{"compound": "4H-SiC", "space_group": "P63mc", "system": "vanadium (V, which isn't a vacancy) on Si's site next to a vacancy of Si", "method": "HSE06", "remark": "V_Si–v_Si(+1) can rearrange into a lower defect; V_Si–v_Si(0) can rearrange into a lower defect; V_Si–v_Si can rearrange into a lower defect", "(0/+) donor level above the valence band [eV]": 0.11, "(0/+) donor level below the conduction band [eV]": 3.03}
{"compound": "CdBeTe2", "space_group": "Pmc21", "system": "(010) surface, ending in Te over Be", "method": "r2SCAN+rVV10", "perpendicular relaxation of the outermost tellurium atoms away from the slab's central plane [angstrom]": 0.15}
{"compound": "CaSn2O5 (001) surface", "space_group": "P-1", "system": "top layer O, then Sn, from the bulk band edges", "method": "r2SCAN", "CBM depth below vacuum [eV]": 5.43}
{"compound": "La5V3O7S6 (010) surface", "space_group": "Pmmn", "system": "top layer O, then La and, on the other side, top layer LaVOS2, then O", "method": "r2SCAN", "average surface energy [J/m²]": 0.96, "tensile surface stress averaged over both faces and all in-plane directions [N/m]": 1.8}